Q: What does PBE+D3(BJ) give for WS2 (P63/mmc)?
A: The formation energy per atom is -0.9 eV/atom.
Experiment gives it a formation enthalpy of -259.4 kJ/mol (hexagonal, 298 K).

Q: What does GGA-PBE give for pyrite-type PtSb₂?
A: The DOS near EF (about ±0.4 eV) is 0.177 states/eV per atom.

Task: estimate the DFT-LDA result for the neutral Br self-interstitial in Bi₄O₄Cl₃Br (Amm2) (vs. pure elements, 24 atoms/cell) (remark: doubtful: it includes the strain energy of another functional's geometry).
Answer: formation energy E_f 0.8 eV

Task: estimate the GGA-PBEsol result for the (010) surface of Cd3HgTe4 (Cm) (6.9 Å film).
Answer: average nearest-neighbor distance 2.768 Å, z_max − z_min of the slab's atomic positions 5.006 Å and minimum nearest-neighbour distance 2.746 Å